Computed values

Substitutional indium on the strontium site (InSr) in Cu₃Sr₂O₅ [Cmmm, #65] (1-in-8 replacement) was studied in DFT-HSE06 (remark: doubtful: the cells may differ in a second way, such as a distortion that only some of them made, so their differences needn't come from the stated change), where its near-Fermi-level density of states (DOS, window half-width ≈ 0.4 eV) equals 0.170 states/eV per atom.
Ag₃K₂RbC₆ [C2/m, #12] was studied in AM05, where its E_form equals 0.42 eV atom⁻¹.
Substitutional manganese on the palladium site (MnPd) in InCuPdHf [F4̄3m, #216] (1-in-8 replacement) was studied in DFT-r2SCAN, where its ΔE_sub equals 1.76 eV.
Within DFT-r2SCAN, a neutral scandium-on-magnesium antisite (ScMg) (next to 10 Mg and 2 Sc) in ScMg₇ [I4/mmm, #139] (calculated in a cell of 72 atoms) is found to have a near-Fermi-level density of states (DOS, window half-width ≈ 0.4 eV) of 0.538 states/eV per atom.
Within BEEF-vdW, a neutral missing arsenic atom (VAs) (site 3 of 3) in AlGa₇N₅As₃ [Cm, #8] (calculated in a cell of 32 atoms) is found to have a near-Fermi-level density of states (DOS, window half-width ≈ 0.4 eV) of 0.132 states/eV per atom.
Within MACE-MPA-0 (machine-learned potential), ZnPt₄Fe(110) [P4/mmm, #123] (t_film = 5.8 Å) is found to have a surface energy σ of 1.89 J m-2.
Within GW (G0W0@r²SCAN), Rb₂Cs₃I₅(100) [C2/m, #12] (t_film = 7.6 Å) (remark: doubtful) is found to have a computed minimum direct energy gap of 5.680 eV.
Within DFT-r2SCAN, substitutional palladium on the platinum site (PdPt) in Ga₂Zn₂Pt₂Mg [R3̄m, #166] (1-in-8 replacement) is found to have a lattice constant a of 4.329 Å, a c of 20.52 Å, a ⟨d_NN⟩ (dopant site, 11-fold coordination) of 2.734 Å and an atomic volume change ΔΩ/Ω_0 of -0.141 %.
Within DFT-r2SCAN, CuPt₂(001) [Pnma, #62] (t_film = 16.2 Å) is found to have an average nearest-neighbour interatomic distance of 2.615 Å, a film thickness measured between the outermost atomic centers of 14.66 Å and a minimum nearest-neighbour distance of 2.564 Å.
Within DFT-r2SCAN, a neutral yttrium-on-magnesium antisite (YMg) in CuAuPdY₃Mg₃ [P3, #143] (calculated in a cell of 27 atoms) is found to have a near-Fermi-level density of states (DOS, window half-width ≈ 0.4 eV) of 0.736 states/eV per atom.
The neutral polonium self-interstitial (Poᵢ) in PtSrPoO₆ [P312, #149] (calculated in a cell of 27 atoms) was studied in DFT-HSE06, where its computed maximum gap around the Fermi energy equals 1.310 eV and its computed energy gap between occupied and unoccupied states equals 1.310 eV.
Substitutional niobium on the vanadium site (Nb_V) in palmierite-type V₂Sr₃O₈ (1-in-4 replacement) was studied in DFT-r2SCAN (remark: doubtful), where its ΔE_sub equals 0.12 eV.